Calculated properties

Na2ZnI4 [Pnma], neutral vacant Zn site (Va_Zn), in the zinc-rich limit by r2SCAN+rVV10 → defect formation enthalpy ΔH_f 3.24 eV